hydroxylated (-111) surface of monoclinic HfO₂ with terminal and bridging OH coverages of 2.3 and 2.3 nm⁻², respectively, reaction O-H* + HfCl4 → O-HfCl3* + HCl at a full inhibitor layer of (dimethylamino)trimethylsilane (bound by SiMe3(NMe2) + H* → SiC3H9* + C2H7N; 3.1 per nm²), less one molecule per cell,, A = 1.31 nm² per cell
functional: r2SCAN+rVV10
remark: not checked against measurements; the reference layer relaxed to a lower form
reaction energy from the separated reactants to the separated products: -1.52 eV

bare WC(0001), W termination, reaction MoF6 → MoF4* + F* + F* (in which further bonds part too), A = 0.88 nm² per cell
functional: rev-vdW-DF2//r2SCAN+rVV10
remark: not checked against measurements; other bonds change too
reaction energy to the adsorbed products relative to the separated reactants (annealed surface): -4.89 eV

Si₀.₅Ge₀.₅(100)(2×1) at 1 ML H coverage (one H on each dimer atom), reaction B2H6 → B2H5* + H* (opening one of the surface's Si-Ge bonds), A = 1.22 nm² per cell
functional: optB88-vdW//r2SCAN+rVV10
remark: not checked against measurements; one random arrangement of the alloy
adsorbed-product state energy with respect to the isolated reactants: -0.04 eV

bare Pt(111), reaction Hf(NMe2)4 → C8H23HfN4* + H* (by C-H scission; Hf(NMe2)4 = tetrakis(dimethylamido)hafnium) at a full inhibitor layer of butanal (bound by butanal → C4H7O* + ½ H2; 5.4 per nm²), less one molecule per cell,, 1.67 nm² cell
functional: optB88-vdW//r2SCAN+rVV10
remark: not checked against measurements; a product has no bond to the surface, and might desorb; the reference layer relaxed to a lower form
adsorbed-product state energy with respect to the isolated reactants: -0.47 eV

Ru (0001), bare, reaction HfCp(NMe2)3 → C11H22HfN3* + H* (by C-H scission; HfCp(NMe2)3 = (cyclopentadienyl)tris(dimethylamido)hafnium) at a full inhibitor layer of butyl(dimethylamino)dimethylsilane (bound by SiMe2(nBu)(NMe2) → SiC8H20N* + ½ H2; 1.9 per nm²), A = 1.57 nm² per cell
functional: optB88-vdW//r2SCAN+rVV10
remark: not checked against measurements; a product has no bond to the surface, and might desorb; the inhibitors move aside, over an unknown barrier
adsorbed-product state energy with respect to the isolated reactants: -0.27 eV

bare W(110), reaction SiH3(NiPr2) → SiH2(NiPr2)* + H* (SiH3(NiPr2) = (diisopropylamino)silane) at a full inhibitor layer of aniline (bound by aniline → C6H6N* + ½ H2; 2.7 per nm²), 1.48 nm² cell
functional: r2SCAN+rVV10
remark: not checked against measurements
adsorbed-product state energy with respect to the isolated reactants: -1.90 eV

bare TaN(100), cubic phase, distorted, reaction Hacac → acac* + H* (by O-H scission, with the H going to the surface's N; Hacac = acetylacetone (enol)), A = 1.54 nm² per cell
functional: RPBE//r2SCAN+rVV10
remark: not checked against measurements; a structure isn't fully relaxed; its electronic state is in doubt; the ideal slab's distortion is peculiar to this cell
adsorbed-product state energy with respect to the isolated reactants: -1.30 eV

Mo (110), bare, reaction C2F3O* + H2 → C2HF3O + H* at a full inhibitor layer of CF3COOH (bound by CF3COOH → C2OF3* + O* + ½ H2; 3.9 per nm²), A = 1.54 nm² per cell
functional: optB88-vdW//r2SCAN+rVV10
remark: r2SCAN+rVV10 missed its lab check on layers' densities and losses
adsorbed-product state energy with respect to the isolated reactants: -0.50 eV
reaction energy from the separated reactants to the separated products: 1.25 eV
energy of desorption of the volatile product: 1.75 eV

β-Si3N4(0001) with 6.0 OH and 6.0 NH per nm², carrying the product of O-H* + MoCp2H2 → O-MoH(C5H5)2* + H2, reaction MoH(C5H5)2* + H2 → MoH2(C5H5)* + CpH, A = 1.50 nm² per cell
functional: optB88-vdW//r2SCAN+rVV10
remark: not checked against measurements; the gaseous product is hardly bound there; the slab has a lower form
adsorbed-product state energy with respect to the isolated reactants: 1.93 eV

hydroxylated hexagonal La₂O₃(0001) (10.0 OH/nm²), reaction O-H* + Ru(EtCp)2 → O-Ru(EtCp)* + EtCpH (Ru(EtCp)2 = bis(ethylcyclopentadienyl)ruthenium) at a full inhibitor layer of aniline (bound by aniline + OH* → C6H6N* + H2O; 3.3 per nm²), less one molecule per cell,, A = 1.20 nm² per cell
functional: ωB97M-V//r2SCAN+rVV10
remark: not checked against measurements; other bonds change too; the slab has a lower form; the surface has many forms, and lower ones may exist
adsorbed-product state energy with respect to the isolated reactants: 1.68 eV
reaction energy from the separated reactants to the separated products: 1.96 eV

Si(100)-(2×1), with one NH2 and one H on each dimer, and every NH2 on the same side of the row, reaction Si-H* + MoCl5 → Si-Cl* + MoHCl4 at a full inhibitor layer of butanethiol (bound by BuSH + NH2* → C4H9S* + NH3; 3.4 per nm²), less one molecule per cell,, 1.18 nm² cell
functional: optB88-vdW//r2SCAN+rVV10
remark: not checked against measurements
adsorbed-product state energy with respect to the isolated reactants: -1.05 eV
reaction energy from the separated reactants to the separated products: -0.13 eV

Mo(C₆H₆)* on a-TiO₂ (4.1 OH/nm², formed via Mo(C₆H₆)₂ → Mo(C₆H₆)* + C₆H₆), reaction Mo(C6H6)* + H2 → MoH(C6H6·H)*, A = 1.46 nm² per cell
functional: r2SCAN+rVV10
remark: not checked against measurements; one patch of a glass that a learned potential made; the precursor's own reaction is doubtful; the product is barely a minimum; the reference surface relaxed to a lower form
adsorbed-product state energy with respect to the isolated reactants: 0.22 eV

amorphous WO₃, OH coverage 4.1 nm⁻² (native WOx model), reaction O-[C5H13O2Si]* + MoO2Cl2 → O-MoOCl2(O[C5H13O2Si])* at a full inhibitor layer of trimethoxy(propyl)silane (bound by Si(nPr)(OMe)3 + H* → SiC5H13O2* + CH4O; 2.0 per nm²), less one molecule per cell,, A = 1.46 nm² per cell
functional: HSE06-D3(BJ)//r2SCAN+rVV10
remark: not checked against measurements; one patch of a glass that a learned potential made
adsorbed-product state energy with respect to the isolated reactants: -0.11 eV

clean CoSi₂(111) terminated by a Si-Co-Si trilayer, reaction HfCl4 → HfCl3* + Cl* at a full inhibitor layer of butanethiol (bound by BuSH → C4H9S* + H*; 3.6 per nm²), A = 1.10 nm² per cell
functional: rev-vdW-DF2//r2SCAN+rVV10
remark: not checked against measurements
adsorbed-product state energy with respect to the isolated reactants: 0.17 eV

hydroxylated monoclinic ZrO2(-111), with 4.5 bridging OH per nm², reaction O-H* + Zr(NMe2)4 → O-Zr(NMe2)3* + HNMe2 (Zr(NMe2)4 = tetrakis(dimethylamido)zirconium) at a full inhibitor layer of butanethiol (bound by BuSH + OH* → C4H9S* + H2O; 3.0 per nm²), less one molecule per cell,, 1.33 nm² cell
functional: rev-vdW-DF2//r2SCAN+rVV10
remark: not checked against measurements; other bonds change too
adsorbed-product state energy with respect to the isolated reactants: -1.03 eV
reaction energy from the separated reactants to the separated products: -0.53 eV

Co (0001), bare, reaction C2H5O* + H2O → EtOH + OH* at a full inhibitor layer of ethanol (bound by EtOH → C2H5O* + ½ H2; 5.4 per nm²), A = 1.47 nm² per cell
functional: optB88-vdW//r2SCAN+rVV10
remark: r2SCAN+rVV10 missed its lab check on layers' densities and losses
adsorbed-product state energy with respect to the isolated reactants: 0.09 eV
reaction energy from the separated reactants to the separated products: 0.64 eV
energy of desorption of the volatile product: 0.55 eV

clean (100) surface of TiN, reaction [C6H6N]* + ZrCl4 → Cl* + [C6H6N]ZrCl3 at a full inhibitor layer of aniline (bound by aniline → C6H6N* + ½ H2; 4.5 per nm²), A = 1.78 nm² per cell
functional: rev-vdW-DF2//r2SCAN+rVV10
remark: not checked against measurements
reaction energy from the separated reactants to the separated products: 0.76 eV

model native oxide of Mo (amorphous MoO₃, 4.1 OH per nm²) bearing O-MoF₅* from O-H* + MoF₆ → O-MoF₅* + HF, reaction MoF5* + H2 → MoHF4* + HF, A = 1.46 nm² per cell
functional: optB88-vdW//r2SCAN+rVV10
remark: not checked against measurements; one patch of a glass that a learned potential made; the precursor's own reaction is doubtful
reaction energy from the separated reactants to the separated products: 1.29 eV

Ge(100)-(2×1) with H-Ge-Ge-H surface dimers (one H per dimer atom), reaction Ge-H* + Si2H6 → Ge-SiH2(SiH3)* + H2, A = 1.28 nm² per cell
functional: ωB97M-V//r2SCAN+rVV10 with a CCSD(T) cluster correction
remark: not checked against measurements; other bonds change too
adsorbed-product state energy with respect to the isolated reactants: -0.52 eV
reaction energy from the separated reactants to the separated products: -0.46 eV
energy of desorption of the volatile product: 0.06 eV

Cu (100), bare, reaction C5H14NSi* → CH2* + C4H12NSi* at a full inhibitor layer of (dimethylamino)trimethylsilane (bound by SiMe3(NMe2) → SiC5H14N* + ½ H2; 2.0 per nm²), A = 1.01 nm² per cell
functional: optB88-vdW//r2SCAN+rVV10
remark: r2SCAN+rVV10 missed its lab check on layers' densities and losses; the products may lie far above their lowest places
E_rxn, adsorbed final state: 1.11 eV

amorphous Ta₂O₅ surface with an OH density of 4.7 nm⁻², reaction O-[C5H13O2Si]* + MoCl5 → O-MoCl4* + [C5H13O2Si]Cl at a full inhibitor layer of trimethoxy(propyl)silane (bound by Si(nPr)(OMe)3 + H* → SiC5H13O2* + CH4O; 1.6 per nm²), less one molecule per cell,, A = 1.27 nm² per cell
functional: rev-vdW-DF2//r2SCAN+rVV10
remark: not checked against measurements; one patch of a glass that a learned potential made; other bonds change too; the slab has a lower form
adsorbed-product state energy with respect to the isolated reactants: -0.75 eV
reaction energy from the separated reactants to the separated products: 0.13 eV

(0001) surface of wurtzite CoO bearing 5.7 bridging OH groups per square nanometre, representing cobalt native oxide, reaction RuCpEt(CO)2 → C9H9O2Ru* + H* (by C-H scission; RuCpEt(CO)2 = dicarbonyl(cyclopentadienyl)(ethyl)ruthenium), A = 1.40 nm² per cell
functional: HSE06-D3(BJ)//r2SCAN+rVV10
remark: not checked against measurements
adsorbed-product state energy with respect to the isolated reactants: -0.60 eV

amorphous InGaZnO₄ surface with an OH density of 6.9 nm⁻², reaction HfCp(NMe2)3 → Hf(C5H5)(NMe2)2* + NMe2* (with further changes of bonds; HfCp(NMe2)3 = (cyclopentadienyl)tris(dimethylamido)hafnium), A = 1.16 nm² per cell
functional: ωB97M-V//r2SCAN+rVV10
remark: not checked against measurements; one patch of a glass that a learned potential made; other bonds change too; the slab has a lower form
adsorbed-product state energy with respect to the isolated reactants: -1.36 eV

bare NiAl(110), reaction MoF6 → MoF5* + F*, 0.92 nm² cell
functional: optB88-vdW//r2SCAN+rVV10
remark: not checked against measurements; other bonds change too
reaction energy to the adsorbed products relative to the separated reactants (annealed surface): -3.31 eV

Ir (111), bare, reaction SiC5H14N* → SiC4H12N* + CH* + H* at a full inhibitor layer of (dimethylamino)trimethylsilane (bound by SiMe3(NMe2) → SiC5H14N* + ½ H2; 1.9 per nm²), A = 1.59 nm² per cell
functional: RPBE//r2SCAN+rVV10
remark: r2SCAN+rVV10 missed its lab check on layers' densities and losses; other bonds change too; the products may lie far above their lowest places
E_rxn, adsorbed final state: -0.66 eV

hydroxylated rutile SnO₂(110) (4.7 terminal and 4.7 bridging OH per nm²), reaction O-H* + MoOCl4 → O-MoCl4(OH)*, A = 1.29 nm² per cell
functional: r2SCAN+rVV10
remark: not checked against measurements; other bonds change too; sensitive to the slab's thickness
adsorbed-product state energy with respect to the isolated reactants: -0.45 eV

bare C54-TiSi₂(001) slab, reaction Ru(C6H6)(chd) → Ru(C6H6)* + chd* (Ru(C6H6)(chd) = (benzene)(1,3-cyclohexadiene)ruthenium), A = 1.57 nm² per cell
functional: r2SCAN+rVV10
remark: not checked against measurements; the slab has a lower form
adsorbed-product state energy with respect to the isolated reactants: -4.40 eV

hydroxylated wz-ZnO(0001) slab with a bridging OH surface density of 5.6 nm⁻², reaction O-[C3H9Si]* + Hf(NMe2)4 → O-Hf(NMe2)3* + [C3H9Si]NMe2 (Hf(NMe2)4 = tetrakis(dimethylamido)hafnium) at a full inhibitor layer of (dimethylamino)trimethylsilane (bound by SiMe3(NMe2) + H* → SiC3H9* + C2H7N; 2.8 per nm²), A = 1.44 nm² per cell
functional: r2SCAN+rVV10
remark: not checked against measurements; the polar slab has an unscreened field
adsorbed-product state energy with respect to the isolated reactants: 1.48 eV